Calculated properties

a-GaZnO (Ga:Zn = 1:2), O atom (bonded to 4 Zn; 2.74 Å from the defect) at interstitial H (charge -1; as a hydroxyl; nearest metals Zn at 2.4 Å, Zn at 2.4 Å, Zn at 2.4 Å, Zn at 2.7 Å and Ga at 2.9 Å) by r²SCAN (remark: such values missed their lab check; a learned potential made the glass; it may ionize in a larger cell; metals trap two of the electrons, and in HSE06 such forms are almost never as stable as charge +1; includes a lasting rearrangement of the glass) -> ¹⁷O quadrupolar coupling constant C_Q 4.57 MHz, asymmetry parameter of the nuclear quadrupole interaction 0.29
Ge(110) slab with H atoms on the remaining surface sites, those unreacted Ge-H bonds that were held in place (9 per cell) around the step AsH3(g) → AsH2* + H* (at two bonded surface atoms (bare Ge and bare Ge)), 1.4 nm² per periodic cell by finite-field PBEsol (remark: not checked against measurements; the product may have lower forms; each bond is taken as a local mode) -> post-reaction IR intensity summed over their stretching modes, with the field perpendicular to the surface 112 km/mol
hafnium zirconate (Pc, No. 7), complex formed by Hf-site La and Hf-site Al, polar orthorhombic phase, alternating Hf/Zr (001) layers, charge state -1, S = 1/2, approximately C1 symmetry by PBEsol on HSE06 geometries (remark: this charge is never the stable one) -> net spin magnetization summed over all Al sites -0.01 electrons, net spin magnetization summed over all Hf sites 0.00 electrons, net spin magnetization summed over all La sites 0.01 electrons, net spin magnetization summed over all O sites 1.00 electrons, net spin magnetization summed over all Zr sites -0.01 electrons
BiSbTe3 (P2/m, No. 10), Pd in an interstitial position, alloy with an ordered atomic arrangement by r2SCAN+rVV10 -> net atomic charge of Pd from Bader analysis, defect charge state 0 -0.27 e
a-InGaO (In:Ga = 1:5), O atom (bonded to 2 In and 1 Ga; 3.21 Å from the defect) at an O vacancy holding one H (charge -1; as H on metal; the missing O was bonded to 1 In and 2 Ga; nearest metals In at 1.8 Å, Ga at 2.0 Å, Ga at 2.2 Å, Ga at 3.3 Å and Ga at 3.5 Å) by HSE06 on r2SCAN geometries (remark: such values missed their lab check; a learned potential made the glass; metals trap two of the electrons, and in HSE06 such forms are almost never as stable as charge +1) -> ¹⁷O quadrupolar coupling constant C_Q 3.63 MHz
α-Al2O3(0001) slab with O exchanged for 2 F at a density of 2.9 per nm², starting from the clean surface, recoil ejection of F from the surface, F atom 0.32 Å below the topmost atom, with 2 F-Al bonds to the surface, 10.07 eV recoil along the outward surface normal, 1.37 nm² cell, 0 K, single trajectory by r2SCAN molecular dynamics (remark: the fragment may still share charge with the slab where its flight was stopped) -> maximum attractive force on the departing F atom 3.90 eV/Å, height of the F atom above its initial position when the force peaks 0.80 angstrom, emission angle with respect to the normal at the moment the fluorine escapes the surface 12 deg, lateral kinetic energy of the F atom as it clears the surface 0.11 eV, kinetic energy of the substrate when F clears the surface 0.68 eV, max atomic displacement (slab atoms, at the time of F escape) 0.69 angstrom
Al(C2H5)3 adsorbed on Al/Co-terminated CoAl(110) precovered with 4.4 C2H5 per nm², 0.91 nm² cell by r2SCAN+rVV10//rev-vdW-DF2 (remark: the same calculation in rev-vdW-DF2 missed its lab check on clean surfaces; an adsorbed state may be short-lived; it may split as it lands; the slab's lower magnetic state isn't used; it binds differently on the clean surface) -> ΔE_ads relative to the clean surface (positive = weaker adsorption) 1.17 eV
amorphous In-Ga-Zn oxide (In:Ga:Zn = 2:3:1), In atom (neighbours O at 2.00, 2.11, 2.13, 2.30 and 2.36 Å; nearest metal Ga at 3.03 Å; 2.39 Å from the defect) at an O vacancy (charge +2; the missing O was bonded to 2 In and 2 Ga; nearest metals Ga at 2.2 Å, In at 2.4 Å, In at 2.5 Å, Ga at 3.0 Å and Ga at 3.3 Å) by r2SCAN ΔSCF (remark: not checked against measurements; a learned potential made the glass; without the cell's charged background, about 0.2 eV higher per unit of positive charge) -> ΔEB(In 3d) with respect to the pristine-film In average 0.82 eV
pre-reaction complex of the gas-phase ligand exchange ReCl5 + AlI3 → ReCl4I + AlClI2, triplet state by ωB97X-D3(BJ) -> Al-Cl internuclear distance for the bond formed in going from reactants to products 2.36 angstrom, Al–Cl Mayer BO (bond made in the reaction) 0.56
bare wurtzite ZnO(10-10) surface, Cl atom (bonded to 2 Zn of the surface; Cl-surface Zn 2.25 to 2.47 Å) of the adsorbed product of the step TiCl3* → TiCl2* + Cl* (earlier: TiCl4 dissociates at its bond to Cl), at a coverage of 0.75/nm² by HSE06 ΔSCF on r2SCAN+rVV10 geometries (remark: not checked against measurements; the product may have lower forms) -> Cl 2p3/2 core-level shift (CLS) from the line of Cl bound to Ti in gas-phase TiCl4 -1.50 eV
O(2×1)/W(110) with threefold-hollow adsorption at θ_O = 0.5, surface W atom (bonded to H, O and 10 W; 1.2 Å below the adsorbate-free surface's top heavy atom) beside the adsorbed product of the step H2S → SH* + H* (H2S dissociates at a bond to H), at a coverage of 0.88/nm² by PBEsol ΔSCF on r2SCAN+rVV10 geometries (remark: its lab check passed, but had no case like this; the product may have lower forms) -> W 4f7/2 BE (vs. EF, one-point calibration to experiment) 31.54 eV, W 4f7/2 chemical shift referenced to the substrate's own W 4f7/2 line 0.15 eV
CF3 adsorbate on a bare m-ZrO2(-111) slab, coverage 0.75 per nm², reacted: split into CF (on O) and 2 × F (on Zr), 2 C-F bonds opened by HSE06-D3//r2SCAN+rVV10 (remark: not checked against measurements; other products may be lower) -> reactive adsorption energy E_ads vs. gas-phase adsorbate (more negative = stronger binding) -2.73 eV